Computed values

C1 N1 Nb1 Ta1 in Pma2, 2:2 superlattice by PBE => calculated E$_{gap}$ 0.0 eV